DFT results

With DFT (LDA), we obtain for B1-phase Al0.75Sc0.25N with Gd occupying 16.7% of cation sites (zero external stress, random alloy modelled by one Al28Sc12Gd8N48 SQS) (remark: the same calculation in HSE06 missed its lab check; 4f levels left out) a calculated Eg (counting any defect levels) of 0.7 eV. Calculations on zinc blende AlN with Gd on 4.17% of the cation sites (stress-free, one quasi-random Al46Gd2N48 cell) with HSE06 on r²SCAN+rVV10 geometries (remark: this method missed its lab check; 4f levels left out) yield a calculated Eg (counting any defect levels) of 4.3 eV. With HSE06 on r²SCAN+rVV10 geometries, we obtain for antipolar orthorhombic (Pbca) Hf0.5Zr0.5O2 with Mg on 3.12% of the cation sites and compensating vacancies on 1.56% of the O sites (clamped to the polar phase's (111) plane at 0% biaxial strain, in its own lowest orientation, one quasi-random Zr16Hf15MgO63 cell) (remark: not checked against measurements) a calculated Eg (counting any defect levels) of 5.4 eV. With HSE06 on r²SCAN+rVV10 geometries, we obtain for wurtzite AlN with Be on 6.25% of the cation sites and compensating vacancies on 2.08% of the N sites (stress-free, one quasi-random Al45Be3N47 cell, lowest unconstrained path found for polarization reversal in 48 formula units) a calculated Eg (at the transition state) of 2.8 eV.